Simulation summary

Formula	Case	Method	Remark	Result
bare β-Mo2N(001)	reaction SiMe3(NMe2) → SiMe3* + NMe2* (SiMe3(NMe2) = (dimethylamino)trimethylsilane), 1.44 nm² supercell	optB88-vdW//r²SCAN+rVV10	not checked against measurements; its electronic state is in doubt; r2SCAN+rVV10's magnetism here may be an artefact; the path was followed in a higher electronic state; the slab has a lower form	reaction energy from the separated reactants to the adsorbed products -1.19 eV
clean Ru(0001) surface	reaction HfCp(NMe2)3 → C11H22HfN3* + H* (by C-H scission; HfCp(NMe2)3 = (cyclopentadienyl)tris(dimethylamido)hafnium) at a full inhibitor layer of 1-octanethiol (bound by OctSH → C8H17S* + ½ H2; 5.7 per nm²), 1.57 nm² supercell	optB88-vdW//r²SCAN+rVV10	not checked against measurements; from a constrained structure, not a true saddle; the inhibitors move aside, over an unknown barrier	transition-state energy relative to the separated reactants 7.51 eV; barrier height measured from the adsorbed state 8.23 eV; shift of the transition-state energy by the inhibitor, inhibited less uninhibited surface, each at its best site 9.69 eV
molybdenum (110) surface with an ordered (2×1) oxygen adlayer in three-fold hollows at half-monolayer coverage	MoO2Cl2 adsorbed on a full inhibitor layer of aniline (bound by aniline → C6H6N* + ½ H2; 3.9 per nm²), 1.82 nm² supercell	rev-vdW-DF2//r²SCAN+rVV10	not checked against measurements	molecular adsorption energy (negative if bound) -0.45 eV
clean Ta(110) surface	HfCl4 adsorbed on a full inhibitor layer of aniline (bound by aniline → C6H6N* + ½ H2; 2.4 per nm²), less one molecule per cell,, 1.23 nm² supercell	transition-state theory on r²SCAN+rVV10	not checked against measurements; with estimated vibrations	Arrhenius Ea for molecular desorption at 250 °C 3.44 eV; log10 of the desorption prefactor of the molecularly adsorbed species in s⁻¹ at 250 °C 17.9; decadic logarithm of the molecular desorption rate constant in s⁻¹ at 150 °C -23.1; decadic logarithm of the molecular desorption rate constant in s⁻¹ at 250 °C -15.2; decadic logarithm of the molecular desorption rate constant in s⁻¹ at 350 °C -9.9
amorphous WO3 with 4.1 OH per nm² (a model of tungsten's native oxide)	bis(ethylcyclopentadienyl)ruthenium adsorbed on a full inhibitor layer of 3-hexyne (bound by hexyne + H* → C6H11*; 2.7 per nm²), less one molecule per cell,, 1.46 nm² cell	optB88-vdW//r²SCAN+rVV10	not checked against measurements; one patch of a glass that a learned potential made	molecular adsorption energy (negative if bound) -1.25 eV
4H-SiC(0001) surface with one OH group bonded to each topmost Si	reaction O-H* + Hf(MeCp)2Me(OMe) → O-Hf(MeCp)2(OMe)* + CH4 (Hf(MeCp)2Me(OMe) = methoxo(methyl)bis(methylcyclopentadienyl)hafnium), 0.98 nm² supercell	optB88-vdW//r²SCAN+rVV10	not checked against measurements; on the hexagonally stacked one of this polytype's two terraces	reaction energy from the separated reactants to the adsorbed products -1.50 eV; overall energy change of reaction from isolated reactants to isolated products -1.23 eV; ΔEr for non-interacting reactants going to non-interacting products, with the surface annealed -1.79 eV; E_des of the gaseous product 0.26 eV
amorphous Si3N4 with 4.3 NH2 and 4.3 NH per nm², carrying the product of RuCpEt(CO)2 → RuC9H10O2* (with new covalent bonds)	H2 adsorbed, 1.16 nm² supercell	r²SCAN+rVV10	one patch of a glass that a learned potential made; the reference surface relaxed to a lower form; the slab has a lower form	μ_cell(after adsorption) − μ_cell(before adsorption), positive for the positive end outward -0.03 e Å; zero-point correction to the adsorption energy, ΔE_ZPE 0.05 eV; adsorption entropy from harmonic vibrational frequencies at 250 °C and 1 bar -77 J/(mol K)
clean W(110) surface	reaction [C3H4F3S]* + HfCl4 → Cl* + [C3H4F3S]HfCl3 at a full inhibitor layer of CF3C2H4SH (bound by CF3C2H4SH → C3H4SF3* + ½ H2; 6.1 per nm²), less one molecule per cell,, 1.48 nm² supercell	rev-vdW-DF2//r²SCAN+rVV10	not checked against measurements; the reference layer relaxed to a lower form	reaction energy from the separated reactants to the adsorbed products 0.44 eV; overall energy change of reaction from isolated reactants to isolated products 1.21 eV
clean Cu(110) surface	reaction Ru(tmm)(CO)3 → Ru(CO)3* + tmm* (Ru(tmm)(CO)3 = tricarbonyl(trimethylenemethane)ruthenium) at a full inhibitor layer of (dimethylamino)trimethylsilane (bound by SiMe3(NMe2) → SiC5H14N* + ½ H2; 1.9 per nm²), 1.08 nm² supercell	r²SCAN+rVV10	not checked against measurements; a surface atom is drawn up, over an unknown barrier; the inhibitors move aside, over an unknown barrier	reaction energy from the separated reactants to the adsorbed products -0.72 eV
amorphous HfO2 film surface with an areal OH density of 6.7/nm²	reaction O-H* + HfCp(OMe)3 → O-Hf(OMe)3* + CpH (HfCp(OMe)3 = (cyclopentadienyl)trimethoxohafnium) at a full inhibitor layer of aniline (bound by aniline + OH* → C6H6N* + H2O; 4.2 per nm²), less one molecule per cell,, 1.19 nm² supercell	ωB97M-V//r²SCAN+rVV10	not checked against measurements; a higher saddle may lie on the way; one patch of a glass that a learned potential made; the top may be a constrained point on the way into the layer	transition-state energy relative to the separated reactants -0.47 eV; barrier height measured from the adsorbed state 0.66 eV; shift of the transition-state energy by the inhibitor, inhibited less uninhibited surface, each at its best site 1.04 eV
clean Co(0001) surface	reaction [C3H9O3Si]* + MoCl5 → Cl* + [C3H9O3Si]MoCl4* at a full inhibitor layer of trimethoxy(propyl)silane (bound by Si(nPr)(OMe)3 → SiC6H15O3* + ½ H2; 1.4 per nm²), less one molecule per cell,, A = 1.47 nm², P = 10 Pa	transition-state theory on optB88-vdW//r²SCAN+rVV10	not checked against measurements; a higher saddle may lie on the way; an upper limit; its electronic state is in doubt; other bonds change too; with estimated vibrations	common logarithm of the net per-site reaction rate in s⁻¹ at 250 °C, competition from other reactions ignored 4.1; common logarithm of the net per-site reaction rate in s⁻¹ at 400 °C, competition from other reactions ignored 4.1; common logarithm of the net per-site reaction rate in s⁻¹ at 550 °C, competition from other reactions ignored 4.0
α-cristobalite SiO2(101) slab terminated with chlorine at 4.9 atoms/nm²	reaction MoOCl4 → MoOCl4* (with its Mo=O added across a bond of the surface's Si, which opens), 1.63 nm² supercell	optB88-vdW//r²SCAN+rVV10	r2SCAN+rVV10 missed its lab check on barriers	barrier height measured from the adsorbed state 2.19 eV; transition-state energy relative to the separated reactants 1.58 eV
NH2- and H-passivated Si(100)-(2×1) with one of each on every dimer and the NH2 groups lined up on a single side of the row	reaction Si-H* + MoOCl4 → Si-(MoOCl4·H)*, 1.18 nm² supercell	HSE06-D3(BJ)//r²SCAN+rVV10	r2SCAN+rVV10 missed its lab check on barriers	transition-state energy relative to the separated reactants -0.61 eV
bare Cu(111) vs. methylated a-SiO2 as a SiOCH model (2.8 nm⁻² Si-CH3, 1.4 nm⁻² OH)	initial uptake of bis(2,4-dimethylpentadienyl)ruthenium with no inhibitor, p_precursor = 10 Pa	transition-state theory on r²SCAN+rVV10 (no better than guessing on published processes)	this method missed its lab check on sticking probabilities; first steps on ideal surfaces, not a film's selectivity; one patch of a glass that a learned potential made; the slab may have a lower form; this approach missed its lab check on selectivity; uptake on Cu(111) may be too high; uptake on SiOCH may be too low	log10[uptake rate on Cu(111) / uptake rate on SiOCH] at 250 °C 5.7; log10[uptake rate on Cu(111) / uptake rate on SiOCH] at 350 °C 4.8
clean TiN(100)	reaction [C4H7O2]* + Mo(CO)6 → [C4H7O2]Mo(CO)5* + CO at a full inhibitor layer of butanoic acid (bound by nPrCOOH → C4H7O2* + ½ H2; 5.6 per nm²), less one molecule per cell,, 1.78 nm² supercell	rev-vdW-DF2//r²SCAN+rVV10	not checked against measurements; other bonds change too	reaction energy from the separated reactants to the adsorbed products 1.33 eV
amorphous TiO2 with adsorbed O-Mo(PhEt)(PhEt·H)* (OH density 4.1 per nm²) from the addition of bis(ethylbenzene)molybdenum to O-H* with no gas-phase byproduct	reaction Mo(PhEt)(PhEt·H)* + H2 → Mo(PhEt·H)(H2)* + PhEt (with the co-reactant's H-H bond parted), 1.46 nm² supercell	rev-vdW-DF2//r²SCAN+rVV10	not checked against measurements; a higher saddle may lie on the way; a lower path may exist; an unconfirmed saddle; its electronic state is in doubt; one patch of a glass that a learned potential made; the precursor's own reaction is doubtful	barrier height measured from the adsorbed state 1.39 eV; transition-state energy relative to the separated reactants 1.30 eV
wurtzite CoO(0001) with 5.7 bridging OH per nm² (a model of native cobalt oxide)	reaction Ru(tmm)(CO)3 → C7H5O3Ru* + H* (by C-H scission; Ru(tmm)(CO)3 = tricarbonyl(trimethylenemethane)ruthenium) at a full inhibitor layer of ethanol (bound by EtOH + OH* → C2H5O* + H2O; 5.7 per nm²), A = 1.40 nm², P = 10 Pa	transition-state theory on rev-vdW-DF2//r²SCAN+rVV10	not checked against measurements; an unconfirmed saddle; the inhibitors move aside, over an unknown barrier; this method nearly closes the oxide's gap; with estimated vibrations	Arrhenius Ea of the reaction from the adsorbed state at 250 °C 2.80 eV; log10 k_fwd (k_fwd in s⁻¹, adsorbed reactant) at 250 °C -14.0; log10 of the gross forward rate per site in s⁻¹ at 250 °C, not corrected for the reverse reaction -26.7
AlN(0001), with NH2 on three in four of the top Al atoms and NH3 on the rest, carrying the product of N-H* + RuCp2 → N-Ru(C5H5)* + CpH	H2 adsorbed, 1.00 nm² cell	transition-state theory on HSE06-D3(BJ)//r²SCAN+rVV10	not checked against measurements; the polar slab has an unscreened field; the reference surface relaxed to a lower form	decadic logarithm of the molecular desorption rate constant in s⁻¹ at 150 °C 12.6; decadic logarithm of the molecular desorption rate constant in s⁻¹ at 250 °C 12.6; decadic logarithm of the molecular desorption rate constant in s⁻¹ at 350 °C 12.6; decadic logarithm of the molecular desorption rate constant in s⁻¹ at 450 °C 12.5
hydroxylated rutile SnO2(110), with 4.7 terminal OH and 4.7 bridging OH per nm²	reaction O-H* + MoCl5 → O-MoCl4* + HCl, 1.29 nm² cell	HSE06-D3(BJ)//r²SCAN+rVV10	r2SCAN+rVV10 missed its lab check on barriers; other bonds change too; sensitive to the slab's thickness; the saddle may be that of another motion	transition-state energy relative to the separated reactants -1.52 eV
GaN(0001) with a mixed 3:1 OH:H2O termination, one group on every top Ga atom	reaction O-H* + MoO2Cl2 → O-MoOCl2(OH)*, A = 1.05 nm², P = 10 Pa	transition-state theory on ωB97M-V//r²SCAN+rVV10	r2SCAN+rVV10 missed its lab check on sticking probabilities; includes a rearrangement of the surface; other bonds change too; the polar slab has an unscreened field; the product can fall back, so it assumes a further step that takes 1 s; the slab has a lower form; with estimated vibrations	common logarithm of the net per-site reaction rate in s⁻¹ at 150 °C, competition from other reactions ignored -7.3; common logarithm of the net per-site reaction rate in s⁻¹ at 250 °C, competition from other reactions ignored -7.8; common logarithm of the net per-site reaction rate in s⁻¹ at 350 °C, competition from other reactions ignored -9.1; common logarithm of the net per-site reaction rate in s⁻¹ at 450 °C, competition from other reactions ignored -10.1
unpassivated (111)-oriented CoSi2 with a terminal Si-Co-Si trilayer	reaction [C5H14NSi]* + Ru(tmm)(CO)3 → [C5H14NSi]Ru(tmm)(CO)2* + CO (Ru(tmm)(CO)3 = tricarbonyl(trimethylenemethane)ruthenium) at a full inhibitor layer of (dimethylamino)trimethylsilane (bound by SiMe3(NMe2) → SiC5H14N* + H*; 2.7 per nm²), less one molecule per cell,, A = 1.10 nm², P = 10 Pa	transition-state theory on r²SCAN+rVV10	not checked against measurements; from a constrained structure, not a true saddle; with estimated vibrations	log10 A (s⁻¹), reaction from the adsorbed state, 250 °C 10.7; log10 k_fwd (k_fwd in s⁻¹, adsorbed reactant) at 250 °C -17.0
amorphous MoO3 with 4.1 OH per nm² (a model of molybdenum's native oxide), carrying the product of O-H* + Ru(acac)3 → O-Ru(acac)2* + Hacac	reaction Ru(acac)2* + H2 → RuH(acac)* + Hacac, A = 1.46 nm², P = 10 Pa	transition-state theory on r²SCAN+rVV10	not checked against measurements; one patch of a glass that a learned potential made; the precursor's own reaction is doubtful	common logarithm of the net per-site reaction rate in s⁻¹ at 150 °C, competition from other reactions ignored -14.6; common logarithm of the net per-site reaction rate in s⁻¹ at 250 °C, competition from other reactions ignored -12.5; common logarithm of the net per-site reaction rate in s⁻¹ at 350 °C, competition from other reactions ignored -9.7; common logarithm of the net per-site reaction rate in s⁻¹ at 450 °C, competition from other reactions ignored -7.7
amorphous Ta2O5 surface with an OH density of 4.7 nm⁻² and chemisorbed O-Ru(EtCp)* formed when Ru(EtCp)(dmpd) reacts at O-H* and releases Hdmpd	reaction Ru(EtCp)* + H2 → RuH(EtCp)* + H* (with that H on an atom that held the fragment), 1.27 nm² supercell	HSE06-D3(BJ)//r²SCAN+rVV10	not checked against measurements; one patch of a glass that a learned potential made; the precursor's own reaction is doubtful; the slab has a lower form	transition-state energy relative to the separated reactants 0.70 eV; reaction energy from the separated reactants to the adsorbed products 0.09 eV